CsNaOsO4 [I-4]
functional: HSE06
computed direct band gap: 2.63 eV
computed band gap in the presence of spin-orbit coupling: 2.55 eV
computed lowest direct bandgap including spin-orbit interaction: 2.62 eV

Li5Au5Ge2 [R-3m]
functional: r²SCAN
density of states at the Fermi energy: 0.28 per eV per atom

Sr2PdSn2 [C2/m, no. 12]
functional: r²SCAN
real part of the dielectric constant at a wavelength of 633 nm: 2.5
optical dielectric constant (imaginary part, 633 nm): 16

ScRu2Ga [P4/mmm, no. 123]
functional: r²SCAN
K0: 184 GPa

Ti6IrGa3 [P2_1/m, no. 11]
functional: r²SCAN
magnetization: 0.016 T
DOS spin polarization at EF: -28 %

KGa3 [I-4m2, no. 119]
functional: r²SCAN
elastic constant C11: 89.6 GPa
elastic constant C12: 7.9 GPa
elastic constant C13: 17.3 GPa
elastic constant C33: 90.7 GPa
elastic constant C44: 26.0 GPa
elastic constant C66: 10.9 GPa

Cu2SbSe4 [P-42m]
functional: r²SCAN
450 nm reflectance: 25 %
550 nm reflectance: 22 %
633 nm reflectance: 26 %
650 nm reflectance: 26 %

Mo3Cr3B4 [Amm2, no. 38]
functional: r²SCAN
elastic constant C44: 198 GPa
elastic constant C55: 219 GPa
elastic constant C66: 226 GPa